Compound; Space group; Functional; Result
HfNiSi₃ (hafnium nickel silicide); Cmmm; vdW-DF3-opt2; average DOS within approximately ±0.2 eV of the Fermi level 0.189 states/eV per atom
CrNi2Al; Fm-3m; DFT (PBEsol); "average DOS within approximately ±0.2 eV of the Fermi level 0.870 states/eV per atom; mean carrier speed at the Fermi energy 2.296 10⁵ m/s; spin polarization near the Fermi level 7.13 %; largest local spin magnetic moment μ_spin 2.444 μB"